At the LDA+SOC level, the (112̄0) facet of NiRuSrO₆ (P312, no. 149) (t_film = 5.0 Å) shows an ionization energy of 6.29 eV.
According to PBEsol, W substituting for Ti (next to 1 Rh and 12 Ti) in RhTi₅ (P4/mmm, no. 123) (site fraction 1/20) has a substitution energy of 0.12 eV.
According to r²SCAN, Al substituting for Pt (12-fold site) in SrPt3P (C2/m) (1 in 18) has a density of states within about 0.4 eV of the Fermi level of 0.371 states/eV per atom.
According to rMS-RPBEl, a (101) film of IrAuSn4 (about 11 Å thick ({111} on the underlying cubic axes)) has a calculated band gap of 0.00 eV.
According to PBEsol, a neutral Rb interstitial in RbHS (R3m, no. 160) (36-atom simulation cell, with respect to the elemental phases) has a defect formation energy of 1.45 eV.
At the r²SCAN level, chalcopyrite AlAgS₂ (I4̄2d, no. 122) shows an elastic constant C44 of 24.04 GPa and a longitudinal speed of sound in a polycrystal of 5.019 km/s.
According to HSE06, Ta₃Hf₂Sb₄ (Cm, no. 8) (remark: doubtful: it includes the strain energy of another functional's geometry) has an energy of mixing from Hf5Sb4 and Ta5Sb4 in the I4/m structure of 49.79 meV/atom.
At the OFR2 level, a neutral vacant Mo site in Mo₂WZrS₈ (P6̄m2, no. 187) (36-atom simulation cell, with respect to the elemental phases) (remark: doubtful: it includes the strain energy of another functional's geometry) shows a defect formation energy of 5.90 eV.
According to r²SCAN, Ag substituting for Au in Cu₂Au (I4/mmm, no. 139) (Ag doping level: 20%) has a density of states within about 0.4 eV of the Fermi level of 0.274 states/eV per atom.
At the PBEsol level, P substituting for Si (site 4 of 8) in SnGeSi₄ (Pm, no. 6) (site fraction 1/16) shows a substitution energy of 0.32 eV.
At the PBEsol level, the (001) facet of Ga₆Co₅Fe (Immm, no. 71) (t_film = 6.0 Å) shows a density of states within about 0.2 eV of the Fermi level of 0.998 states/eV per atom and a largest spin moment on one atom of 2.144 μB.
According to r2SCAN+D3(BJ), a neutral Li vacancy in LiYW2O8 (P2/c) (48-atom cell, from the pure elements) has a defect formation energy of 6.08 eV.